| crystal | space group | case | method | remark | result | measured |
|---|---|---|---|---|---|---|
| tetragonal TaYBa2O6 | - | Mg_Y | r2SCAN with HSE06 band edges | - | zero phonon line (electron capture at charge 0) 4.19 eV; relaxation energy (electron capture at charge 0) 1.26 eV; mean phonon energy (electron capture at charge 0) 46 meV; lower bound on the Huang Rhys factor (electron capture at charge 0) 27.5; classical barrier to nonradiative capture (electron capture at charge 0) 1.69 eV; emission peak if radiative (electron capture at charge 0) 2.92 eV | - |
| orthorhombic Ir3Ni | Pmmm | - | r²SCAN | - | Curie Weiss temperature 41 K | - |
| monoclinic TiGe2O6 | C2/c | vanadium dopant on a Ti site, under the most favorable growth conditions for the defect | r2SCAN with HSE06 band edges | further charges may be stable | formation energy with Fermi level at valence band top (charge 0) 0.57 eV | - |
| rhombohedral Ir3Mg13 | R-3c | Mössbauer signal from 193Ir nuclei | r²SCAN | - | quadrupole splitting (Ir) -0.46 mm/s; field gradient Vzz (Ir) -2.91 ×10²¹ V/m²; field gradient's asymmetry (Ir) 0.35 | - |
| Ta2Co2In | P4/mbm | - | r²SCAN | - | Curie Weiss temperature -255 K | - |
| triclinic V2La2N5 | P1 | - | r²SCAN | - | Neel temperature 58 K; slowest magnon speed 1.3 km/s | - |
| FeNiRh6 | P4/mmm | - | r2SCAN + SOC | - | magnetic anisotropy constant -0.45 MJ/m³; magnetic anisotropy energy -0.15 meV per magnetic atom | - |
| orthorhombic EuTlCl3 | Cmcm | - | r2SCAN+U | - | Curie temperature 1.2 K; mean field temperature 3.3 K; Curie Weiss temperature 3.3 K; magnon bandwidth 0.48 meV; spin wave stiffness 0.32 meV Å²; exchange stiffness 0.01 pJ/m | - |
| orthorhombic AuPdSr | Imma | Mössbauer signal from 197Au nuclei | r²SCAN | - | quadrupole splitting (Au) -3.16 mm/s; field gradient Vzz (Au) -29.8 ×10²¹ V/m²; field gradient's asymmetry (Au) 0.05 | - |
| V2MoMn3 | P4/mmm | - | r²SCAN | metallic, and in good metals electrons carry most of the heat | minimum lattice thermal conductivity 1.0 W/(m K) | - |
| tetragonal ErPO4 | - | Zr_Er | r2SCAN with HSE06 band edges | 4f levels left out | transition level above valence band (0/-1) 7.37 eV; transition level below conduction band (0/-1) 0.71 eV | - |
| LaNi5Sn | P63/mmc | neutral La vacancy, site 2c at 1/3 2/3 0.25, La-rich | r²SCAN | ends as Ni on La's site, 4.9 Å from a vacancy of Ni | change of net moment 2.8 μB | - |
| Rb6I5 | C2/m | - | r2SCAN+rVV10 | - | mean electron mass 2.10 electron masses | - |
| tetragonal Bi2Sr3BaO | I4mm | - | HSE06 + SOC | - | undoped Seebeck coefficient (300 K) 73 μV/K | - |
| orthorhombic ZnLa4N2 | Cmcm | - | r²SCAN | - | field gradient Vzz (Zn) 3.57 ×10²¹ V/m²; field gradient's asymmetry (Zn) 0.99; quadrupole coupling size (Zn) 10.5 MHz; highest NQR line (Zn) 2.79 MHz | - |
| Fr2OsO2F4 | C2/m | - | r²SCAN | - | field gradient Vzz (Fr) 5.13 ×10²¹ V/m²; field gradient Vzz (Os) -47.8 ×10²¹ V/m²; field gradient's asymmetry (Os) 0.02; quadrupole coupling size (Os) 995 MHz; highest NQR line (Os) 497 MHz | - |
| V5Si3/InGaAs2 (001) Schottky junction | - | - | r²SCAN | - | interface energy 1.25 J/m² | - |
| tetragonal AuCuNbTi | P4mm | Mössbauer signal from 197Au nuclei | r²SCAN | - | quadrupole splitting (Au) -1.64 mm/s; field gradient Vzz (Au) -15.5 ×10²¹ V/m²; field gradient's asymmetry (Au) 0.00 | - |
| monoclinic IrK2Br6 | C2/m | - | r2SCAN+rVV10 | - | sizes of spin moments (with spin-orbit coupling, Ir) 0.08 μB; net spin moment (with spin-orbit coupling) 0.15 μB per formula unit | - |
| LaAlTeO6 | P-31c | holes | HSE06 + SOC | - | Seebeck coefficient at 600 K (doping 1e+18 per cm³) 828 μV/K; Seebeck coefficient at 600 K (doping 1e+19 per cm³) 630 μV/K; Seebeck coefficient at 600 K (doping 1e+20 per cm³) 432 μV/K; Seebeck coefficient at 600 K (doping 1e+21 per cm³) 235 μV/K | - |
| a-Ti0.9B0.1O1.19N0.51/4H-SiC | - | - | r²SCAN | a learned potential made the glass | insulator density 3.442 g/cm³; insulator's optical permittivity 5.868 | - |
| TaCoRuIr | Pmmm | 193Ir Mössbauer spectrum | r²SCAN | - | quadrupole splitting (Ir) 1.72 mm/s; field gradient Vzz (Ir) 10.9 ×10²¹ V/m²; field gradient's asymmetry (Ir) 0.40 | - |
| rhombohedral Cd4NaP3 | R-3m | - | HSE06 + SOC | - | undoped Seebeck coefficient with scattering by density of states (300 K) -1104 μV/K | - |
| wurtzite-stannite MgCu2SiS4 | - | with r2SCAN cell and atomic positions | G₀W₀@HSE06 | - | calculated least direct gap 3.57 eV | band gap 3.2 eV (orthorhombic) |